Computed values

## cubic Ca4Bi3 [I-43d, No. 220]
r2SCAN+rVV10 results
interband ε_2 at 0.5 eV: 43
interband ε_2 at 0.75 eV: 16
interband ε_2 at 1 eV: 5.2
interband ε_2 at 1.25 eV: 5.4
interband ε_2 at 1.5 eV: 3.3
interband ε_2 at 2 eV: 1.9

## orthorhombic BaPdPtAl5 [Imm2, No. 44]
DFT (r2SCAN) results
interband ε_2 at 0.5 eV: 36
interband ε_2 at 0.75 eV: 36
interband ε_2 at 1 eV: 36
interband ε_2 at 1.25 eV: 28
interband ε_2 at 1.5 eV: 21
interband ε_2 at 2 eV: 15

## orthorhombic ZnGa4 [Fmmm, No. 69]
DFT (r2SCAN) results
interband ε_2 at 3 eV: 4.4
interband ε_2 at 5 eV: 1.2

## tetragonal Sc5Zn2Sn [I4/mcm, No. 140]
DFT (r2SCAN) results
interband ε_2 at 3 eV: 10
interband ε_2 at 5 eV: 7.0

## tetragonal La2RhAu3Sn4 [P-4m2, No. 115]
DFT (r2SCAN) results
interband ε_2 at 0.5 eV: 55
interband ε_2 at 0.75 eV: 33
interband ε_2 at 1 eV: 21
interband ε_2 at 1.25 eV: 22
interband ε_2 at 1.5 eV: 26
interband ε_2 at 2 eV: 18

## Mg6CrVO8 [P4/mmm]
r2SCAN+U results
interband ε_2 at 0.5 eV: 2.4
interband ε_2 at 0.75 eV: 2.7
interband ε_2 at 1 eV: 0.95
interband ε_2 at 1.25 eV: 0.28
interband ε_2 at 1.5 eV: 0.06
interband ε_2 at 2 eV: 0.13

## rhombohedral Cr2RuC [R3m, No. 160]
DFT (r2SCAN) results
interband ε_2 at 3 eV: 22
interband ε_2 at 5 eV: 9.9

## orthorhombic YCo2Ga5 [Immm, No. 71]
DFT (r2SCAN) results
interband ε_2 at 3 eV: 15
interband ε_2 at 5 eV: 11